Calculated properties

Compound  Case  Method  Remark  Reaction energy before product desorption, relative to the separated reactants [eV]
amorphous HfO2 carrying chemisorbed O-MoH(C5H5)2* (from MoCp2H2 + O-H*, H2 eliminated), 6.7 OH per nm²  reaction MoH(C5H5)2* + H2 → MoH2(C5H5)2* + H* (with that H on an atom that held the fragment), 1.19 nm² surface unit cell  rev-vdW-DF2//r2SCAN+rVV10  not checked against measurements; a product has no bond to the surface, and might desorb; one patch of a glass that a learned potential made; other bonds change too  -0.93